DFT results

[r2SCAN] amorphous In-Ga oxide (In:Ga = 1:2), O atom (bonded to 3 Ga; 2.95 Å from the defect) at an O vacancy holding one H (charge +1; as H on metal; the missing O was bonded to 2 In and 2 Ga; nearest metals Ga at 1.9 Å, In at 2.1 Å, In at 2.3 Å, Ga at 2.5 Å and Ga at 3.7 Å) (remark: not checked against measurements; a learned potential made the glass; the structure isn't a minimum in HSE06; without the cell's charged background, about 0.2 eV higher per unit of positive charge; with the core hole its sign may differ): initial-state O 1s binding-energy shift (relative to its element's mean in the defect-free film) = -0.35 eV, initial-state O 1s binding-energy shift (relative to the same atom without the defect) = -0.25 eV
[r2SCAN] a-InGaZnO₄, O atom (bonded to 1 In, 1 Ga and 1 Zn; 3.49 Å from the defect) at an O vacancy holding one H (charge -1; as H on metal; the missing O was bonded to 1 In, 2 Ga and 1 Zn; nearest metals Ga at 1.5 Å, Zn at 1.7 Å, In at 2.4 Å, Ga at 2.5 Å and Ga at 2.9 Å) (remark: not checked against measurements; a learned potential made the glass; it may ionize in a larger cell; metals trap two of the electrons, and in HSE06 such forms are almost never as stable as charge +1; without the cell's charged background, about 0.2 eV higher per unit of positive charge; with the core hole its sign may differ): initial-state O 1s binding-energy shift (relative to its element's mean in the defect-free film) = -0.38 eV, initial-state O 1s binding-energy shift (relative to the same atom without the defect) = -0.17 eV
[r2SCAN] non-crystalline In-Zn oxide of metal composition In:Zn = 5:1, O atom (bonded to 3 In; 3.81 Å from the defect) at an O vacancy with one H 4.1 Å away (charge +1; as H on metal; the missing O was bonded to 4 In; the metals nearest to the vacant site are In at 2.2 Å, In at 2.3 Å, In at 2.5 Å, In at 2.7 Å and Zn at 2.9 Å) (remark: not checked against measurements; a learned potential made the glass; without the cell's charged background, about 0.2 eV higher per unit of positive charge; with the core hole its sign may differ): initial-state O 1s binding-energy shift (relative to its element's mean in the defect-free film) = 0.05 eV, initial-state O 1s binding-energy shift (relative to the same atom without the defect) = 0.06 eV
[r2SCAN] non-crystalline Ga-Zn oxide of metal composition Ga:Zn = 1:1, O atom (bonded to 2 Ga and 1 Zn; 3.02 Å from the defect) at an O vacancy with one H 2.2 Å away (charge -1; as H on metal; the missing O was bonded to 2 Ga and 2 Zn; the metals nearest to the vacant site are Ga at 1.4 Å, Ga at 1.6 Å, Zn at 2.1 Å, Zn at 2.6 Å and Zn at 2.7 Å) (remark: not checked against measurements; a learned potential made the glass; metals trap two of the electrons; without the cell's charged background, about 0.2 eV higher per unit of positive charge; with the core hole its sign may differ): initial-state O 1s binding-energy shift (relative to its element's mean in the defect-free film) = -0.39 eV, initial-state O 1s binding-energy shift (relative to the same atom without the defect) = -0.40 eV
[r2SCAN] non-crystalline In–Ga–Zn oxide with [In]:[Ga]:[Zn] = 3:2:1, O atom (bonded to 3 In and 1 Ga; 3.08 Å from the defect) at an O vacancy (charge 0; the missing O was bonded to 3 In and 1 Ga; nearest metals Ga at 1.6 Å, In at 2.0 Å, In at 2.6 Å, In at 2.6 Å and In at 3.6 Å) (remark: not checked against measurements; a learned potential made the glass; with the core hole its sign may differ): initial-state O 1s binding-energy shift (relative to its element's mean in the defect-free film) = -0.12 eV, initial-state O 1s binding-energy shift (relative to the same atom without the defect) = -0.01 eV
[r2SCAN] a-Ga₂O₃, O atom (of a hydroxyl; neighbours Ga at 1.91 Å (which has 3 O), Ga at 2.00 Å (5 O); H at 0.963 Å; 0.96 Å from the defect) at interstitial H (charge -1; as a hydroxyl; nearest metals Ga at 2.5 Å, Ga at 2.6 Å, Ga at 3.1 Å, Ga at 3.1 Å and Ga at 3.2 Å) (remark: not checked against measurements; a learned potential made the glass; metals trap two of the electrons; includes a lasting rearrangement of the glass; without the cell's charged background, about 0.2 eV higher per unit of positive charge; with the core hole its sign may differ): initial-state O 1s binding-energy shift (relative to its element's mean in the defect-free film) = -0.10 eV, initial-state O 1s binding-energy shift (relative to the same atom without the defect) = 0.99 eV
[r2SCAN] non-crystalline In-Ga oxide of metal composition In:Ga = 1:5, O atom (bonded to 1 In and 2 Ga; 2.98 Å from the defect) at interstitial H (charge -1; as H on metal; nearest metals Ga at 1.5 Å, Ga at 2.6 Å, Ga at 2.7 Å, In at 2.8 Å and Ga at 3.1 Å) (remark: not checked against measurements; a learned potential made the glass; usually not the lowest form at this charge; includes a lasting rearrangement of the glass; without the cell's charged background, about 0.2 eV higher per unit of positive charge; with the core hole its sign may differ): initial-state O 1s binding-energy shift (relative to its element's mean in the defect-free film) = -0.21 eV, initial-state O 1s binding-energy shift (relative to the same atom without the defect) = -0.40 eV
[r2SCAN] non-crystalline In-Ga oxide of metal composition In:Ga = 3:1, O atom (bonded to 2 In and 1 Ga; 2.44 Å from the defect) (the higher in shift of 2 such) at interstitial H (charge -1; as H on metal; nearest metals In at 2.0 Å, In at 2.1 Å, In at 2.1 Å, In at 2.4 Å and In at 4.0 Å) (remark: not checked against measurements; a learned potential made the glass; usually not the lowest form at this charge; without the cell's charged background, about 0.2 eV higher per unit of positive charge; with the core hole its sign may differ): initial-state O 1s binding-energy shift (relative to its element's mean in the defect-free film) = -0.11 eV, initial-state O 1s binding-energy shift (relative to the same atom without the defect) = -0.30 eV
[r2SCAN] amorphous In-Ga-Zn oxide (In:Ga:Zn = 1:4:1), O atom (bonded to 3 Ga; 3.19 Å from the defect) at an O vacancy holding one H (charge +1; as H on metal; the missing O was bonded to 1 In, 1 Ga and 1 Zn; nearest metals Ga at 1.9 Å, In at 2.2 Å, Zn at 2.2 Å, Ga at 3.4 Å and Ga at 3.6 Å) (remark: not checked against measurements; a learned potential made the glass; without the cell's charged background, about 0.2 eV higher per unit of positive charge; with the core hole its sign may differ): initial-state O 1s binding-energy shift (relative to its element's mean in the defect-free film) = 0.00 eV, initial-state O 1s binding-energy shift (relative to the same atom without the defect) = 0.01 eV
[r2SCAN] non-crystalline Ga-Zn oxide of metal composition Ga:Zn = 5:1, O atom (bonded to 3 Ga; 3.57 Å from the defect) at interstitial H (charge +1; as a hydroxyl; nearest metals Ga at 2.3 Å, Ga at 2.4 Å, Ga at 2.6 Å, Zn at 2.6 Å and Ga at 3.1 Å) (remark: not checked against measurements; a learned potential made the glass; without the cell's charged background, about 0.2 eV higher per unit of positive charge; with the core hole its sign may differ): initial-state O 1s binding-energy shift (relative to its element's mean in the defect-free film) = 0.33 eV, initial-state O 1s binding-energy shift (relative to the same atom without the defect) = 0.19 eV